Simulation summary

* CsAgSiAs2 (space group Cmme): r²SCAN+rVV10 electron DOS effective mass 0.32 m_0, effective DOS Nc (T = 300 K) 4.6e+18 cm⁻³, energy separation to the next conduction band 1.05 eV, hole mass 0.32 m_0, m*_DOS,h 0.70 m_0, valence-band effective DOS at 300 K 1.5e+19 cm⁻³
* ordered Cs0.6Na0.4I (space group Immm, orthorhombic): r²SCAN+rVV10 electron DOS effective mass 0.33 m_0, effective DOS Nc (T = 300 K) 4.8e+18 cm⁻³, energy separation to the next conduction band 0.33 eV, hole mass 2.8 m_0, m*_DOS,h 4.5 m_0, valence-band effective DOS at 300 K 2.4e+20 cm⁻³